First-principles data

- strontium nickel copper silicide (Sr₂NiCu₃Si₂) in No. 156, (112̄0) surface, 8.1 Å thick layer: WC workfunction 2.87 eV
- Ca3Mg2In2, (001) film, about 10 Å thick (on the ordered crystal's own axes), with Ba for the outermost Ca: HSEsol workfunction 2.00 eV
- manganese mercury telluride (MnHgTe₂) in No. 166, (112̄0) surface, 7.6 Å thick layer: HSE (remark: doubtful) workfunction 4.66 eV
- Y2Rh2Zn in Immm, (010) surface, 11.6 Å film: GGA-PBEsol workfunction 3.58 eV
- Zr-Nb-Mn compound ZrNbMn₂ in No. 225, (110) surface, 8.7 Å thick layer: HSE workfunction 4.04 eV
- Ag-Cu compound Ag₅Cu₃ in No. 12, (100) surface, 4.5 Å thick layer: HSE workfunction 4.19 eV
- HgTeCl, neutral Cl vacancy in a sheet, 36-atom cell: HSE (remark: doubtful) workfunction 3.99 eV
- Ag2Al in P4/nmm, (100) surface, 8.6 Å film: r²SCAN workfunction 4.11 eV
- Zr2Ni7 in C2/m, (001) surface, 17.9 Å film: GGA-PBEsol workfunction 4.94 eV
- Mg-Ga compound Mg₂Ga in No. 189, (101̄0) surface, 14.0 Å thick layer: vdW-DF2 workfunction 3.75 eV
- CoNi3Cu2, (0001) film, about 12 Å thick, with Pd for the outermost Ni: GGA-PBEsol workfunction 5.36 eV
- Ba-Sr-Ca compound BaSr₈Ca₄ in No. 87, (100) surface, 22.1 Å thick layer: HSE workfunction 2.58 eV
- cobalt platinum nickel silicide (CoPtNiSi₃) in No. 160, (112̄0) surface, 7.4 Å thick layer: rMS-RPBEl (remark: doubtful: the cells may differ in a second way, such as a distortion that only some of them made, so their differences needn't come from the stated change) workfunction 4.76 eV
- nickel zirconium phosphide (NiZrP₂) in No. 129, (100) surface, 5.4 Å thick layer: AM05 workfunction 4.05 eV
- Nb-Ir-Cu compound NbIr₂Cu, (100)-oriented film, ~8 Å thick ({110} of the parent tetragonal lattice), outermost Cu replaced by Ag: rev-vdW-DF2 workfunction 4.93 eV
- Hf-Ti-Fe-Ir compound HfTiFeIr in No. 216, (110) surface, 4.4 Å thick layer: GGA-PBEsol workfunction 4.14 eV
- Ag3Cd2BiO6 in C2/m, (010) surface, 10.1 Å film: GGA-PBEsol (remark: doubtful) workfunction 5.11 eV
- LaPdGeP in P4/nmm, (100) surface, 6.2 Å film: vdW-DF-cx workfunction 3.48 eV
- nickel tin antimonide (Ni₂SnSb) in No. 59, (001) surface, 13.5 Å thick layer: HISS+SOC (remark: doubtful) workfunction 4.49 eV
- MgSc5Ni4 in P4/mmm, (110) surface, 4.5 Å film: r²SCAN+rVV10 workfunction 3.34 eV
- Ir-Rh-Al compound IrRhAl₄ in No. 12, (010) surface, 5.4 Å thick layer: HSE workfunction 4.77 eV
- Ca-Ga compound CaGa₄ in No. 139, (100) surface, 10.8 Å thick layer: BEEF-vdW workfunction 4.06 eV
- Hf-Zn-Ga compound Hf₃ZnGa₃ in No. 12, (100) surface, 9.5 Å thick layer: HSE workfunction 3.99 eV
- platinum gallium silicide (PtGaSi), (101)-oriented film, film thickness ~10 Å, plane indexed on the ordered lattice: GGA-PBEsol workfunction 4.78 eV